Computed values

amorphous indium-gallium oxide (1:5 In:Ga), Ga atom (bonded to 4 O; 2.87 Å from the defect) at interstitial H (charge -1; as H on metal; nearest metals Ga at 1.5 Å, Ga at 2.3 Å, Ga at 2.9 Å, Ga at 3.3 Å and In at 3.4 Å) by DFT-r2SCAN (remark: not checked against measurements; a learned potential made the glass; usually not the lowest form at this charge; without the cell's charged background, about 0.2 eV higher per unit of positive charge; with the core hole its sign may differ) => initial-state chemical shift of the Ga 1s binding energy from its mean in the defect-free film -0.06 eV, initial-state chemical shift of the Ga 1s XPS binding energy from the same atom's defect-free value -0.03 eV
N diffusion along the Σ7 (321)[-111] symmetric tilt grain boundary in bcc Ta by RPBE (remark: the same calculation in r2SCAN missed its lab check) => energy barrier for interstitial nitrogen migration parallel to [-111] 1.26 eV, energy barrier for interstitial nitrogen migration parallel to [1-45] 1.95 eV
the reactant complex of the gas-phase ligand exchange MoI4 + BCl3 → MoClI3 + BCl2I, triplet by r²SCAN-D4//ωB97X-D3(BJ) (remark: not checked against measurements) => enthalpy relative to the separated reactants at 298 K -7.2 kJ/mol
gas-phase oxidative-addition pathway from Rh(CH2CHCH2)(CO) + CH3OH to RhH(CH2CHCH2)(CH3O)(CO) by ωB97M-V//ωB97X-D3(BJ) => transmission coefficient κ (Eckart tunneling, highest TS, 100 °C) 1.9, transmission coefficient κ (Eckart tunneling, highest TS, 200 °C) 1.5, transmission coefficient κ (Eckart tunneling, highest TS, 300 °C) 1.3, transmission coefficient κ (Eckart tunneling, highest TS, 400 °C) 1.2
MnCl2(10-14), reaction Mn* + 2 Cl* + dmpe(g) → Mn vacancy + MnCl2(dmpe)(g) (dmpe = 1,2-bis(dimethylphosphino)ethane) at a top Mn atom (originally bonded to 5 Cl), 1.58 nm² cell by RPBE//r²SCAN+rVV10 (remark: not checked against measurements) => overall ΔE per removed atom -0.26 eV
hafnium oxide (HfO2) (Pca2_1, #29), Si-for-Hf substitution adjacent to a N-for-O substitution, charge -1, at a 4-fold site of O, C1 symmetry, local vibrational mode: the 2nd highest of 3, mainly a stretch of O-Si by HSE06 at r²SCAN's lattice (remark: its lab check passed, but had no case like this; the structure may be metastable in r2SCAN) => harmonic vibrational wavenumber 856 1/cm
excess nitrogen atom in a-Ru72B28, single supercell, most stable site, Ru neighbour distances 1.95, 1.99, 1.99, 2.02, 2.15 Å by DFT-r2SCAN (remark: a most stable site has a host atom moved to another place, and a lower one may have been missed; a learned potential made the glass) => N Bader charge -1.00 e, approximate partial volume of N 6.8 Å3, greatest distance moved by a host atom (one of the boron atoms) 2.41 angstrom
the reaction MoOI* → MoI* + O* on Mo/Si-terminated tetragonal MoSi2(110) by optB88-vdW//rev-vdW-DF2 (remark: the same calculation in rev-vdW-DF2 missed its lab check; the saddle has no imaginary mode on a rigid slab) => activation energy from the adsorbed reactant 1.07 eV
amorphous Ga-Zn oxide (Ga:Zn = 5:1), Ga atom (bonded to 4 O at 1.81 to 1.88 Å) (the 2nd highest in coupling of 3 such), defect-free, quenched sample 5 by r²SCAN with semicore states (remark: such values missed their lab check; a learned potential made the glass) => ⁷¹Ga quadrupolar coupling constant C_Q 18.3 MHz
the gas-phase ligand exchange HfH2F2 + SiH4 → HfH3F + SiH3F by ωB97X-D3(BJ) => bond length r(Hf–F) (reactant 1, reacting bond) 1.89 angstrom, Mayer's bond order for the reacting hafnium-fluorine bond in the first-listed reactant 1.01, first reactant's Hirshfeld charge on hafnium 0.87 e, Si–H interatomic distance for the bond undergoing reaction in the second reactant 1.48 angstrom, Mayer's bond order for the reacting silicon-hydrogen bond in the second-listed reactant 0.96, Hirshfeld partial charge on the Si atom of the second reactant 0.29 e
amorphous indium-zinc oxide (5:1 In:Zn), In atom (bonded to 6 O; 2.73 Å from the defect) at interstitial H (charge +1; as a hydroxyl; nearest metals Zn at 2.4 Å, In at 2.6 Å, In at 2.7 Å, In at 2.8 Å and Zn at 2.8 Å) by HSE06 on r²SCAN geometries (remark: such values missed their lab check, which had only other elements; a learned potential made the glass) => quadrupole coupling constant C_Q of ¹¹⁵In -251 MHz
wurtzite GaN (P63mc), In on Ga's site next to Li on Ga's site, charge -2, atom: In with 4 N at 2.06 to 2.14 Å, part of the defect by DFT-r2SCAN => ground-state q_Bader(In) 1.53 e
(2×1) Si(100) with one iodine atom chemisorbed on each atom of the surface dimers, etch step (*Si)2(*SiI)SiI + H2O(g) + H2O(g) → (*Si)2(*SiI)Si(OH) + HI(g) + H2O(g) (H2O replacing I, with a second H2O as the proton's relay), 1.18 nm² surface cell by transition-state theory on rev-vdW-DF2//r²SCAN+rVV10 (remark: r2SCAN+rVV10 missed its lab check on barriers; a higher saddle may lie on the way; includes the strain of a crowded layer) => log10 of the rate constant in s⁻¹ for passage from the adsorbed state through the TS at 25 °C -7.2, log10 of the rate constant in s⁻¹ for passage from the adsorbed state through the TS at 250 °C -0.8, log10 of the rate constant in s⁻¹ for passage from the adsorbed state through the TS at 600 °C 2.5
HfZrO4 (Pc), Si on Hf's site next to a vacancy of O, polar orthorhombic phase, Hf and Zr in alternate (001) planes, charge -1, spin 1/2, on the O site with 2 Hf and 1 Zr at a mean 2.11 Å, about C1 symmetry, nucleus: O with 2 Zr at 2.07 to 2.12 Å and 1 Hf at 2.13 Å, 2.77 Å from the atom with the most spin by r²SCAN on HSE06 geometries (remark: the sign means little, as η is near 1) => ¹⁷O quadrupole coupling constant -1.27 MHz
reaction Ir(hfac)(CO)2* → Ir(hfac)(CO)* + CO* on Ir(111) precovered with 1.2 hfac per nm², 1.61 nm² cell, hfac: hexafluoroacetylacetonate by r²SCAN+rVV10//rev-vdW-DF2 (remark: the same calculation in rev-vdW-DF2 missed its lab check on clean surfaces' barriers) => activation energy from the adsorbed reactant 0.17 eV, energy of the activated complex relative to the reactant in the gas phase -3.35 eV, change in transition-state energy from the clean surface, with both energies relative to the gas -0.01 eV
Ru (P63/mmc), free-standing 0.68 nm thick (11-20) film, 5 atomic layers, with 5 Cl atoms/nm² adsorbed in an ordered layer on the top face, 300 K, current along [0001], by projection on atomic spheres by DFT-r2SCAN (remark: magnetic here, unlike the bulk, perhaps spuriously; functionals differ widely on its moments) => ballistic conductance fraction on the Cl adatoms 1.1 %, G_layer/G_total (ballistic, layer 1 from the top) 18.8 %, G_layer/G_total (ballistic, layer 2 from the top) 17.0 %, G_layer/G_total (ballistic, layer 3 from the top) 19.1 %, G_layer/G_total (ballistic, layer 4 from the top) 18.4 %, G_layer/G_total (ballistic, layer 5 from the top) 25.7 %
gaseous Mo(dmae)2, name: bis(2-dimethylaminoethoxo)molybdenum by G0W0@ωB97X-D3(BJ)//ωB97X-D3(BJ) (remark: not checked against measurements; a ground state's spin is unsure) => binding energy of occupied level 31, counted from the highest, with levels of like energy grouped 29.2 eV
Ta2N (P-31m), interstitial Br, most stable site, Br next to 6 Ta and 3 N, host Ta/N displaced off the lattice sites, Br taken from Br2 gas by r²SCAN+rVV10 on rescaled r²SCAN geometries (remark: not checked against measurements; the lowest interstitial has a host atom off its site, which may take a high barrier to reach; in the undisturbed crystal it would dissolve less, bind to vacancies more strongly and perhaps move faster; the small cell strains the interstitial, raising its energy) => E_sol (no ZPE) 7.44 eV, energy of dissolution (r2SCAN ZPVE included) 7.48 eV
a-In–Ga–Zn–O with cation ratio In:Ga:Zn = 3:2:1, O atom (bonded to 2 In and 2 Zn at 1.97 to 2.21 Å), defect-free quenched configuration #3 by r²SCAN with semicore states (remark: such values missed their lab check; a learned potential made the glass) => ¹⁷O quadrupolar coupling constant C_Q 2.95 MHz
gas-phase dissociation NiMe2(cod) → NiMe2 + cod, cod: 1,5-cyclooctadiene by PBE0-D3(BJ)//ωB97X-D3(BJ) (remark: not checked against measurements; a ground state's spin is unsure) => bond dissociation energy D_0 1.43 eV
bare amorphous Al2O3, one impact of a neutral 35 eV Ar atom, incident along the normal, aimed at a point 0.1 Å from the highest Al atom, on a line that passes 0.10 Å from Al 0.5 Å below the top and 1.69 Å from O at the top, slab at 0 K, depths below the host's highest atom, negative above it by r²SCAN molecular dynamics (remark: one trajectory, not a mean; a learned potential made the glass) => change in potential energy ΔU at t = 71.3 fs 19.79 eV, change in potential energy ΔU at t = 95.1 fs 17.37 eV, change in potential energy ΔU at t = 120.7 fs 19.26 eV, change in potential energy ΔU at t = 162 fs 14.88 eV, change in potential energy ΔU at t = 203.5 fs 12.63 eV
iridium monosilicide (IrSi) (Pnma, #62), Si vacancy migration, self-diffusion, lattice parameters ordered b < a < c by RPBE on r²SCAN geometries (remark: not checked against measurements; activation energies built on it missed their lab check) => migration energy along [010] 1.07 eV, upper bound on the barrier to 3D long-range migration, Em 1.37 eV
InGaZnO4 (P2/m), W on In's site, Ga and Zn ordered in rows, charge +2, spin 1/2, on the In site with 6 O at a mean 2.19 Å, about Ci symmetry, nucleus: Ga with 5 O at 1.86 to 2.11 Å, 3.64 Å from the atom with the most spin, mean of 2 alike by DD-PBE0 on HSE06 geometries (remark: sensitive to the k-mesh; the isotropic part lacks core polarization) => ⁶⁹Ga isotropic hyperfine coupling 28.7 MHz, b(⁶⁹Ga) (axial hf term, A∥ = a + 2b) 1.44 MHz
gas-phase dissociative ionization e⁻ + MoCp(NH2)2 → Mo(NH2)2⁺ + Cp + 2 e⁻ by CCSD(T)//ωB97X-D3(BJ) (remark: not checked against measurements; a ground state's spin is unsure) => thermochemical threshold at 0 K 10.40 eV